Simulation summary

LDA gives Au₂Al₃ in P-3m1 a volume of 17.2 Å³ per atom. optB88-vdW predicts that HfSi₂GeO₈ in Cmm2 (at 4.5 GPa) has a volume of 9.4 Å³ per atom. r2SCAN gives TiAlN₂ in P4/mmm a volume of 9.0 Å³ per atom. rSCAN predicts that Rb2PdF3Br in Amm2 has a calculated band gap of 1.55 eV. r2SCAN predicts that Li₆PO₅I in F-43m has a formation energy of -2.27 eV per atom. MS0 predicts that V₂Cr₃ in I4/mmm (+1% biaxial strain in the (110) plane, other dimensions held) has a calculated band gap of 0.00 eV. BEEF-vdW predicts that Ta₂WMoC₄ in Amm2 has a formation energy of -0.19 eV per atom. WC predicts that Ta₂CoAl₃ in R-3m (+1% uniaxial strain along [11-20]) has a density of states within about 0.2 eV of the Fermi level of 0.796 states/eV per atom, an energy relative to the unstrained cell of 1.311 meV/atom and a uniaxial stress, positive in tension of 2.678 GPa. HSE06 gives Mg₃AuAl₃Si₂ in P-62m a calculated band gap of 0.00 eV. MS-B86bl predicts that β-gallium oxide in C2/m has a calculated smallest direct gap of 2.609 eV. Measurements on it find a smallest direct gap of 4.9 eV (β, ARPES). PBEsol predicts that AlVCl₆ in R-3 has a density of states within about 0.4 eV of the Fermi level of 0.447 states/eV per atom, a spin polarisation near the Fermi level of 100 %, a shear modulus (Hill average) of 32.56 GPa, a Young's modulus (Hill average) of 76.73 GPa, a highest zone-centre vibration of the computed cell of 333.2 cm⁻¹ and a largest spin moment on one atom of 1.787 μB. r2SCAN predicts that HfTi2Zn3 in P4/mmm has a formation energy of -0.23 eV per atom.